{"compound": "tetragonal ZrTa3Re4", "space_group": "P4/mmm", "method": "r²SCAN+rVV10", "work of adhesion to Zn(0001) by r2SCAN+rVV10 [J/m²]": 3.88}